Compound  Symmetry  Case  Method  Remark  Result
added Ni atom in a-Al₂SiO₅  -  in charge state +3, E_F = (E_VBM + E_CBM)/2, averaged over the most favourable site per cell  r2SCAN+rVV10 on r2SCAN geometries  not checked against measurements; a learned potential made the glass  heat of solution relative to bulk Ni 5.04 eV; solution energy with a gas-phase Ni atom as reference 0.19 eV
three-coordinated Si defect (2 × Si, 1 × O neighbors) near the interface of Si(001) with HfO₂  -  0.4 Å into the Si from interface 1, the upper (001) face of Si against HfO2, total charge 0, reaction: Si-H + H2O → Si-OH + H2  r2SCAN meta-GGA  one path at one site in one model; more than one step, with one saddle converged; not checked against measurements  transition state (TS) energy with the non-interacting neutral passivated defect and H₂O gas molecule as the reference 1.32 eV
single Br atom on free-standing monolayer hexagonal BN with a one-ring nanopore of six missing atoms, rimmed by 6 atoms each with one H  -  -  transition-state theory on RPBE-D3(0) on r2SCAN+rVV10 geometries  not checked against measurements; the atom probably desorbs more easily than it passes; rough, by a factor of ten or more; no tunnelling  log₁₀ of the rate in s⁻¹ of crossing the membrane's permeation barrier from the landing site (T = 25 °C) -7.5; log₁₀ of the rate in s⁻¹ of crossing the membrane's permeation barrier from the landing site (T = 400 °C) 3.0
Ge on Zr's site in amorphous Zr41Si11N48  -  mean over sites  RPBE on r2SCAN geometries  not checked against measurements; a learned potential made the glass; other atoms move most in some hops; sites were chosen for an easy hop of the host's atom  E_m into a neighbouring V_Zr 1.03 eV
monolayer WSe₂  -  one impact of a neutral 15 eV Ar atom, perpendicular impact, aimed 0.51 Å laterally from a surface Se at the very top and 1.48 Å from a W atom 1.7 Å beneath the top, 0 K slab, at the instant of greatest force on the projectile  r2SCAN meta-GGA  not checked against measurements; one trajectory, not a mean  potential energy relative to the slab at rest and the projectile at infinity 9.66 eV
amorphous In-Ga-Zn oxide (In:Ga:Zn = 1:3:6)  -  O atom (bonded to 2 Ga and 2 Zn; 3.07 Å from the defect) at an O vacancy holding one H (charge -1; as H on metal; the missing O was bonded to 2 Ga and 1 Zn; nearest metals Ga at 1.7 Å, Zn at 1.9 Å, Ga at 2.5 Å, Zn at 3.2 Å and Ga at 3.3 Å)  LAK on r2SCAN geometries  such values missed their lab check; a learned potential made the glass; it may ionize in a larger cell; metals trap two of the electrons, and in HSE06 such forms are almost never as stable as charge +1  ¹⁷O QCC (C_Q) 2.45 MHz
4H-carborundum  -  C interstitial complexed with an As substitutional on Si, lowest formation energy configuration for each q  r2SCAN meta-GGA  not checked against measurements  P_min (q = -1, E_F at VBM), lowest principal value of the elastic dipole tensor P_ij (P > 0 for expansion) 10.1 eV; P_2 (principal elastic dipole components ordered P_1 ≤ P_2 ≤ P_3, positive = expansive), q = -1, E_F = E_VBM 13.6 eV; most positive principal value of the elastic dipole tensor for charge state -1, Fermi level pinned at the VBM (positive for an expansive defect) 38.6 eV
the reaction Ni(CH2CHCH2)2* → Ni(CH2CHCH2)* + CH2CHCH2* on Si-terminated NiSi2(111) precovered with 2.6 N(CH3)2 per nm²  -  1.15 nm² cell  optB88-vdW//rev-vdW-DF2  the same calculation in rev-vdW-DF2 missed its lab check on clean surfaces' barriers  activation barrier relative to the adsorbed reactant 0.32 eV; TS energy vs. gas-phase reactant -1.96 eV; transition-state destabilization relative to the clean surface, both energies referenced to the gas (positive = less stable) 0.88 eV
hydroxylated bixbyite In₂O₃(111) (3.4 bridging OH nm⁻²)  -  reaction O-InMe2* + OH → O-InMe(OH)* + Me (ligand's substitution by a radical; following O-H* + InMe3 → O-InMe2* + CH4; the grafted In is bonded to one O and one OH of the surface), A = 1.78 nm² per surface cell  r2SCAN+rVV10  not checked against measurements; a barrierless path may exist; a lower path may exist; the surface has already gained unpaired spins  E_a (relative to the adsorbed state) 0.12 eV
cobalt monoaluminide  Pm3̄m, No. 221  He interstitial migration, at the highest-energy saddle point for 3D diffusion, He coordinated by 1 Al and 1 Co  r2SCAN meta-GGA  run without spin, though r2SCAN would give the crystal moments  partial charge on helium from Bader analysis -0.21 e; Bader atomic volume of helium 3.6 Å^3
OH-functionalized amorphous SiO₂ (4.1 groups/nm²)  -  reaction (O)2GaMe* + H2O → (O)2Ga(OH)* + CH4 (co-reactant's ligand exchange; following O-H* + GaMe3 → O-GaMe2* + CH4 and then O-H* + O-GaMe2* → (O)2GaMe* + CH4; the grafted Ga is bonded to two O of the surface), in-plane supercell area of 1.45 nm²  RPBE//r2SCAN+rVV10  not checked against measurements; one patch of a glass that a learned potential made  reactant adsorption energy (negative if bound) -0.72 eV; E(separated products) − E(separated reactants) -0.35 eV; energy of the adsorbed products relative to the separated reactants, prior to desorption -0.33 eV; energy of desorption of the volatile reaction product -0.02 eV
cadmium(II) telluride  F4̄3m, No. 216  Al on Cd's site at the Cd core of the Frank partial of interstitial type, 1/3⟨111⟩ partial dislocation, line along ⟨110⟩, fault in the (111) plane, core configuration of lowest energy found, periodic images of the defect 18.5 Å apart along the line  r2SCAN meta-GGA  -  d_NN(Al) at the dislocation core, q = +1 2.60 Å; Löwdin Q(Al), core site, charge state +1 0.22 e; distance r from the core center, most stable site, charge state +1 4.4 Å; ΔV/V (Voronoi) of its most favorable site in the clean core (q = +1) -6.7 %
stibnite diantimony trisulfide  -  Bi substitutional on S, at the 4c position, 3 × Sb at ⟨d⟩ = 2.75 Å  HSE06 hybrid DFT  not checked against measurements  lowest stable charge state -1 e
near-interface Ge dangling bond with three Ge back-bonds at SiO₂/Ge(001)  -  1.1 Å into the Ge from interface 2, total charge +1, reaction: Ge-H + H on an anion → bare Ge + H2  r2SCAN meta-GGA  one path at one site in one model; the reactants have a lower arrangement; not checked against measurements  forward barrier height 0.57 eV
clean (111) surface of copper  -  Si atom (bonded to 2 H and 2 N, and to 2 Cu of the surface) of intact adsorbed SiH2(NHtBu)2, coverage 0.67 × 10¹⁴ cm⁻²  r2SCAN ΔSCF on r2SCAN+rVV10 geometries  its lab check passed, but had no case like this  Si 2p3/2 binding energy (referenced to the Fermi level, calibrated to one measured line) 100.88 eV
diamond cubic elemental silicon  Fd3̄m, No. 227  substitutional Te impurity complexed with a substitutional S impurity, lowest formation energy configuration for each q  DD-r2SCAN  -  P_min (q = +1, E_F at VBM), lowest principal value of the elastic dipole tensor P_ij (P > 0 for expansion) 4.4 eV; P_2 (principal elastic dipole components ordered P_1 ≤ P_2 ≤ P_3, positive = expansive), q = +1, E_F = E_VBM 4.4 eV; most positive principal value of the elastic dipole tensor for charge state +1, Fermi level pinned at the VBM (positive for an expansive defect) 14.0 eV
anatase titanium(IV) oxide  -  F substitutional on O complexed with an Al substitutional on Ti, charge +1, spin 1/2, about C1 symmetry, nucleus: O with 3 Ti at 1.91 to 2.00 Å, 2.71 Å from the atom with the most spin  DD-PBE0 on HSE06 geometries  a lower, rearranged state exists  ¹⁷O A_iso -8.48 MHz; anisotropic part b of the ¹⁷O hyperfine interaction (A∥ = a_iso + 2b) -8.03 MHz; ¹⁷O quadrupole coupling constant -1.12 MHz; spin density integrated over the atom's Voronoi cell 0.047 electrons
silicon carbodiimide nitride  Aea2, No. 41  Sn substitutional on C  r2SCAN meta-GGA  -  nearest-neighbor Sn-N distance (charge state -1) 1.93 Å; tin displacement from the lattice site in the -1 charge state 0.89 Å; nearest-neighbor Sn-N distance (charge state -2) 1.98 Å; tin displacement from the lattice site in the -2 charge state 1.39 Å
hafnium zirconate  Pc, No. 7  Ta substitutional on Hf complexed with a F substitutional on O, polar orthorhombic phase, Hf and Zr in alternate (001) planes, charge -1, spin 1/2, on the O site with 2 Hf and 2 Zr at a mean 2.19 Å, about C1 symmetry, nucleus: Zr with 7 O at 2.04 to 2.31 Å, 3.17 Å from the atom with the most spin  DD-PBE0 on HSE06 geometries  hardly checked against measurements for such a metal; this charge is never the stable one; the isotropic part lacks core polarization  ⁹¹Zr dipolar hyperfine term T (A∥ = a_iso + 2T) -4.64 MHz
amorphous 3:2:1 indium-gallium-zinc oxide  -  O atom (bonded to 2 In and 2 Ga; to 1 In and 2 Ga without the defect; 3.78 Å from the defect) at an O vacancy with one H 3.5 Å away (charge -1; as H on metal; the missing O was bonded to 1 Ga and 3 Zn; the metals nearest to the vacant site are Zn at 1.5 Å, Ga at 1.7 Å, Zn at 2.0 Å, In at 3.3 Å and Ga at 3.5 Å)  r2SCAN meta-GGA  such values missed their lab check; a learned potential made the glass; metals trap two of the electrons, and in HSE06 such forms are almost never as stable as charge +1  ¹⁷O QCC (C_Q) 3.38 MHz; quadrupolar asymmetry parameter η_Q 0.25
otherwise unpassivated InSb(110) surface  -  reaction H2(g) + CH3* → H* + CH4(g) (exchange with a surface group; the molecule's H atom bonds to the surface group's C atom, and the rest of the molecule stays on the surface) at a surface In atom, H* on an Sb next to the site, 1.80 nm² cell  rev-vdW-DF2//r2SCAN+rVV10  not checked against measurements  E_a (relative to the adsorbed state) 1.32 eV; ΔE‡ measured from the infinitely separated reactants 1.26 eV; ΔE‡_rev (adsorbed products) 1.56 eV; overall energy barrier including desorption (largest rise from any state to a later one) 1.32 eV
disilicon dinitride oxide  Cmc2₁, No. 36  vanadium substitutional on Si, charge -2, spin 3/2, about C1 symmetry, nucleus: N with 2 Si at 1.65 Å and 1 V at 2.05 Å, 2.05 Å from the atom with the most spin  r2SCAN on HSE06 geometries  in a test radical the isotropic part was over 25% off the all-electron value  ¹⁴N isotropic hyperfine coupling constant -1.78 MHz; ¹⁴N dipolar HFCC A_dip (A∥ = A_iso + 2A_dip) 0.35 MHz
amorphous In-Ga oxide (In:Ga = 1:5)  -  O atom (of a hydroxyl; neighbours Ga at 1.94 Å (which has 5 O), Ga at 2.02 Å (5 O); H at 0.974 Å; 0.97 Å from the defect) at interstitial H (charge +1; as a hydroxyl; nearest metals Ga at 2.4 Å, Ga at 2.5 Å, Ga at 2.9 Å, In at 3.0 Å and Ga at 3.1 Å)  LAK with a full core hole on r2SCAN geometries  such values missed their lab check; a learned potential made the glass; includes a lasting rearrangement of the glass  oxygen K-edge absorption threshold shift ΔE relative to the same atom in the absence of the defect 1.96 eV; shift in the center of gravity of the O K-edge absorption relative to the same atom without the defect 1.04 eV
amorphous 2:1:2 indium-gallium-zinc oxide  -  Zn atom (bonded to 4 O at 1.87 to 2.23 Å), sample 5, generated by quenching, no defect introduced  HSE06 on r2SCAN geometries  such values missed their lab check; a learned potential made the glass  ⁶⁷Zn quadrupolar coupling constant C_Q 31.6 MHz
a single Ag adatom on Pt(111) under 3% of biaxial tension  -  -  transition-state theory on RPBE with PBEsol's prefactor  not checked against measurements; only a scale, as the barrier is under 3 kT  single-path hopping rate in the most favorable direction at 250 °C 1.3e+11 s⁻¹; single-path hopping rate in the most favorable direction at 400 °C 2.3e+11 s⁻¹
hydroxylated m-HfO₂(1̄11) with 2.3 terminal and 2.3 bridging OH groups per nm²  -  band of the antisymmetric Hf-O stretch of O bonded to three Hf and Ru (mixed with the Hf-O stretch of O bonded to two Hf and Ru; the lower in wavenumber of 2 such; 2 modes per cell) at the reacting site after the step O-H* + RuCp2 → O-Ru(C5H5)* + CpH, in-plane cell area of 1.3 nm²  GGA-PBEsol  not checked against measurements; the product may have lower forms; rough, from few k-points  in-plane IR intensity per cell (x + y) 51 km/mol
interstitial Zr in a-SiN:H with 20 at.% H  -  in charge state +4, E_F = (E_VBM + E_CBM)/2, averaged over the most favourable site per cell  PBEsol on r2SCAN geometries  not checked against measurements; the glass is a bond-switching model  heat of solution relative to bulk Zr 3.78 eV; solution energy with a gas-phase Zr atom as reference -3.01 eV
reactant complex of the gas-phase protolysis Cu(dmap)2 + (CH3)2NNH2 → Cu(CH3N(CH3)NH)(dmap) + Hdmap  -  doublet; Hdmap: 1-dimethylamino-2-propanol, dmap: 1-dimethylamino-2-propoxide  PBE0-D3(BJ)//ωB97X-D3(BJ)  not checked against measurements  enthalpy relative to the separated reactants at 298 K -45.9 kJ mol⁻¹
dissociation of adsorbed AlH(CH₃)₂ into Al(CH₃)₂* and H* on Al-terminated RuAl(100) bearing 11.2 CO per nm²  -  in-plane cell area 1.07 nm²  r2SCAN+rVV10//rev-vdW-DF2  this method puts whole depositions too far uphill; an adsorbed state may be short-lived; the layer rearranges into a higher form than its reference, and a lower one may exist  energy change of the surface reaction, each species adsorbed on its own -0.01 eV
(1̄11)-oriented monoclinic ZrO₂ after surface hydroxylation (4.5 × 10¹⁴ OH/cm² in bridging sites)  -  N atom (bonded to C and N, and to Zr of the surface) of intact adsorbed 1,2,4-triazole, coverage 0.75 × 10¹⁴ cm⁻²  r2SCAN on r2SCAN+rVV10 geometries  -  ground-state Bader charge of N -0.82 e; N Bader charge (core-hole state, incl. hole charge) -0.81 e; core-hole-induced increase in the adsorbate's Bader electron count (overestimates CT) 0.13
the reaction RuCl4* + H* → RuCl3* + HCl* on Ru/Si-terminated CsCl-type RuSi(110) precovered with 12.3 H per nm²  -  0.97 nm² cell  rev-vdW-DF2  this method missed its lab check on clean surfaces' barriers; the surface itself rearranges; the layer rearranges into a higher form than its reference, and a lower one may exist  activation barrier with respect to the separately adsorbed reactants 0.55 eV
amorphous In-Ga-O with In:Ga = 1:2  -  Ga atom (bonded to 4 O; 2.78 Å from the defect) at interstitial H (charge -1; as a hydroxyl; nearest metals Ga at 2.5 Å, In at 2.6 Å, Ga at 2.8 Å, In at 2.9 Å and Ga at 2.9 Å)  HSE06 on r2SCAN geometries  such values missed their lab check; a learned potential made the glass; metals trap two of the electrons, and in HSE06 such forms are almost never as stable as charge +1; includes a lasting rearrangement of the glass; the sign means little, as η is near 1  ⁷¹Ga quadrupolar coupling constant C_Q -11.5 MHz